Computed values

Q: What does r2SCAN+rVV10 give for C10H8Cu3I3N2S [P-1]?
A: The average net Bader charge per N atom is -1.35 e, the average net Bader charge per H atom is 0.11 e, the average net Bader charge per Cu atom is 0.45 e, the average net Bader charge per C atom is 0.22 e, the average net Bader charge per S atom is -0.29 e and the average net Bader charge per I atom is -0.48 e.

Q: What does DFT (r2SCAN) give for YPt9Al2 [P4/mmm]?
A: The average net Bader charge per Y atom is 1.79 e, the average net Bader charge per Pt atom is -0.67 e and the average net Bader charge per Al atom is 2.14 e.

Q: What does r2SCAN+rVV10 give for CaBiCuSe3 [P21/m]?
A: The average net Bader charge per Ca atom is 1.51 e, the average net Bader charge per Bi atom is 1.21 e, the average net Bader charge per Cu atom is 0.28 e and the average net Bader charge per Se atom is -1.00 e.

Q: What does DFT (r2SCAN) give for SrCaMgIn [F-43m]?
A: The average net Bader charge per Sr atom is 1.20 e, the average net Bader charge per Ca atom is 1.28 e, the average net Bader charge per Mg atom is -0.48 e and the average net Bader charge per In atom is -2.00 e.

Task: estimate the DFT (r2SCAN) result for dinickel silicide [Pmmn].
Answer: average net Bader charge per Ni atom -0.21 e and average net Bader charge per Si atom 0.42 e

Task: estimate the r2SCAN+rVV10 result for CeH2Cl6 [C2/c].
Answer: average net Bader charge per Ce atom 2.20 e, average net Bader charge per H atom 0.35 e and average net Bader charge per Cl atom -0.48 e

Q: What does r2SCAN+rVV10 give for phosphammite ((NH4)2HPO4)?
A: The average net Bader charge per N atom is -1.24 e, the average net Bader charge per H atom is 0.53 e, the average net Bader charge per P atom is 3.86 e and the average net Bader charge per O atom is -1.53 e.

Q: What does r2SCAN+rVV10 give for trigonal Te [P3121]?
A: The average net Bader charge per Te atom is 0.00 e.

Q: What does r2SCAN+rVV10 give for CaBi3S6 [P21/m]?
A: The average net Bader charge per Ca atom is 1.54 e, the average net Bader charge per Bi atom is 1.38 e and the average net Bader charge per S atom is -0.95 e.

Task: estimate the DFT (r2SCAN) result for CaCu4Ag [F-43m].
Answer: average net Bader charge per Ca atom 1.35 e, average net Bader charge per Cu atom -0.25 e and average net Bader charge per Ag atom -0.33 e

Q: What does DFT (r2SCAN) give for Cr2MnFe [F-43m]?
A: The average net Bader charge per Cr atom is 0.22 e, the average net Bader charge per Mn atom is 0.14 e and the average net Bader charge per Fe atom is -0.57 e.

Task: estimate the DFT (r2SCAN) result for AuBi [Cmcm].
Answer: average net Bader charge per Au atom -0.58 e and average net Bader charge per Bi atom 0.58 e

Task: estimate the r2SCAN+U result for Li3MnFeO6 [C2].
Answer: average net Bader charge per Li atom 0.90 e, average net Bader charge per Mn atom 1.99 e, average net Bader charge per Fe atom 1.98 e and average net Bader charge per O atom -1.11 e

Q: What does DFT (r2SCAN) give for L21 Co2HfSn?
A: The average net Bader charge per Co atom is -0.67 e, the average net Bader charge per Hf atom is 1.47 e and the average net Bader charge per Sn atom is -0.12 e.

Task: estimate the DFT (r2SCAN) result for TaRu4Ga3 [I4/mmm].
Answer: average net Bader charge per Ta atom 1.46 e, average net Bader charge per Ru atom -0.72 e and average net Bader charge per Ga atom 0.47 e

Q: What does DFT (r2SCAN) give for Sr2Au2Al [C2/m]?
A: The average net Bader charge per Sr atom is 1.34 e, the average net Bader charge per Au atom is -1.93 e and the average net Bader charge per Al atom is 1.18 e.

Task: estimate the DFT (r2SCAN) result for Y2Pd5Ga4 [Fmmm].
Answer: average net Bader charge per Y atom 1.81 e, average net Bader charge per Pd atom -0.86 e and average net Bader charge per Ga atom 0.17 e

Task: estimate the r2SCAN+rVV10 result for C11H9NO4 [P-1].
Answer: average net Bader charge per C atom 0.37 e, average net Bader charge per H atom 0.25 e, average net Bader charge per O atom -1.25 e and average net Bader charge per N atom -1.36 e

Q: What does DFT (r2SCAN) give for Y4C [P-3m1]?
A: The average net Bader charge per Y atom is 0.66 e and the average net Bader charge per C atom is -2.37 e.

Q: What does DFT (r2SCAN) give for CaPt2ZnAl [I-4m2]?
A: The average net Bader charge per Ca atom is 1.46 e, the average net Bader charge per Pt atom is -1.88 e, the average net Bader charge per Zn atom is 0.38 e and the average net Bader charge per Al atom is 1.92 e.

Q: What does DFT (r2SCAN) give for Cu3Au3Zn8 [P-1]?
A: The average net Bader charge per Cu atom is -0.01 e, the average net Bader charge per Au atom is -0.66 e and the average net Bader charge per Zn atom is 0.25 e.

Q: What does DFT (r2SCAN) give for Y4Pt3Ag [Pm]?
A: The average net Bader charge per Y atom is 1.71 e, the average net Bader charge per Pt atom is -1.90 e and the average net Bader charge per Ag atom is -1.14 e.

Task: estimate the DFT (r2SCAN) result for Mg2MnTiN4 [P2/m].
Answer: average net Bader charge per Mg atom 1.72 e, average net Bader charge per Mn atom 1.66 e, average net Bader charge per Ti atom 2.09 e and average net Bader charge per N atom -1.80 e

Task: estimate the r2SCAN+rVV10 result for Sr2Hf3S8 [C2/m].
Answer: average net Bader charge per Sr atom 1.57 e, average net Bader charge per Hf atom 2.27 e and average net Bader charge per S atom -1.25 e

Task: estimate the r2SCAN+U result for Fe10O11 [P-1].
Answer: average net Bader charge per Fe atom 1.52 e and average net Bader charge per O atom -1.38 e

Task: estimate the DFT (r2SCAN) result for O3-NaRhO2 [R-3m].
Answer: average net Bader charge per Na atom 0.87 e, average net Bader charge per Rh atom 1.28 e and average net Bader charge per O atom -1.08 e

Q: What does DFT (r2SCAN) give for Ti3Pd4Zn2 [C2/m]?
A: The average net Bader charge per Ti atom is 1.47 e, the average net Bader charge per Pd atom is -1.01 e and the average net Bader charge per Zn atom is -0.18 e.

Task: estimate the DFT (r2SCAN) result for SrAgP2O7 [P21/c].
Answer: average net Bader charge per Ag atom 1.11 e, average net Bader charge per Sr atom 1.73 e, average net Bader charge per P atom 3.86 e and average net Bader charge per O atom -1.51 e

Task: estimate the DFT (r2SCAN) result for MgCd2(PO4)2 [P-1].
Answer: average net Bader charge per Mg atom 1.78 e, average net Bader charge per Cd atom 1.43 e, average net Bader charge per P atom 3.87 e and average net Bader charge per O atom -1.55 e

Task: estimate the DFT (r2SCAN) result for Hf4CN3 [Pm-3m].
Answer: average net Bader charge per Hf atom 2.05 e, average net Bader charge per C atom -2.23 e and average net Bader charge per N atom -1.99 e

Q: What does r2SCAN+rVV10 give for chalcopyrite Ga2SbAs?
A: The average net Bader charge per Ga atom is 0.56 e, the average net Bader charge per Sb atom is -0.39 e and the average net Bader charge per As atom is -0.73 e.

Q: What does r2SCAN+U+rVV10 give for TlCrTiCl6 [C2/c]?
A: The average net Bader charge per Tl atom is 0.80 e, the average net Bader charge per Cr atom is 1.40 e, the average net Bader charge per Ti atom is 1.92 e and the average net Bader charge per Cl atom is -0.69 e.